V_O with added F near the a-SiO2/a-InGaZnO4 interface (model 2), 1.3 Å into the amorphous InGaZnO4 from interface 2 by HSE06 hybrid DFT (remark: one site in one model; a lower structure may be missing; not checked against measurements) -> E_b (positive if bound) vs. interstitial F 7.0 Å into amorphous InGaZnO4, E_F at the valence band maximum of amorphous InGaZnO4 -1.28 eV, E_b (positive if bound) vs. interstitial F 7.0 Å into amorphous InGaZnO4, E_F at mid-gap of amorphous InGaZnO4 1.80 eV, fluorine binding energy with respect to interstitial F 7.0 Å into amorphous InGaZnO4 (positive = bound), Fermi level at the conduction-band minimum of amorphous InGaZnO4 1.80 eV